{"compound": "α-cristobalite SiO2(101) with 4.9 single silanols per nm²", "system": "loss peak (mostly the O-H stretch of hydrogen-bonded OH bonded to Si; the higher in wavenumber of 2 such) in the infrared difference spectrum (after less before, reacting groups only, field normal to the surface, 20 cm-1 line width) of the step In-O-H* + HfCl4 → In-O-HfCl3* + HCl (earlier: InMe3 binds at O-H and loses Me as CH4, then H2O replaces the grafted group's Me with OH, releasing CH4 (twice)), 1.6 nm² cell", "method": "r2SCAN+rVV10", "remark": "such values missed their lab check in r2SCAN+rVV10; the product may have lower forms", "vibrational frequency in the harmonic approximation [1/cm]": 3399}